Calculations on Bi1 Mo1 O4 [Pna2₁] with HSE06 yield a computed bandgap energy of 0.3 eV.